compound & case & theory & remark & result \\
\hline
gaseous PH(NEt2)2 & name: bis(diethylamino)phosphine & r2SCAN-D4//ωB97X-D3(BJ) & not checked against measurements & vertical IE 7.30 eV; adiabatic ionization potential 6.75 eV \\
gaseous LaCl3(CO) & name: carbonyltrichlorolanthanum & B2GP-PLYP-D3(BJ)//ωB97X-D3(BJ) & not checked against measurements & vertical IE 10.83 eV; adiabatic ionization potential 9.99 eV; EA (vertical) 0.58 eV; adiabatic electron affinity EA_ad 1.76 eV; vertical detachment energy (VDE) of the anion 2.46 eV \\
gaseous SeMe(NiPr2) & name: (diisopropylamido)(methyl)selenium & ωB97M-V//ωB97X-D3(BJ) & not checked against measurements & vertical IE 7.81 eV; adiabatic electron affinity (AEA) with the anion as a loose complex of fragments 0.19 eV; VDE of the anionic complex of weakly interacting fragments 2.09 eV \\
gaseous SnMe3(GeH3) & name: (germyl)trimethyltin & CCSD(T)//ωB97X-D3(BJ) & not checked against measurements & vertical IE 9.21 eV; adiabatic ionization potential 8.33 eV \\